Within r2SCAN+rVV10, the reaction Mo(CO)6 → Mo(CO)5* + CO on a-Si3N4 with 4.3 NH2/nm² and 4.3 NH/nm² (cell footprint 1.16 nm²) (remark: one patch of a glass that a learned potential made; the slab has a lower form) is found to have a Bader charge of the reacting N atom at the transition state of -1.53 e, a Bader charge of the reacting Mo atom at the transition state of 1.47 e and a Bader charge of the reacting C atom at the transition state of 1.11 e.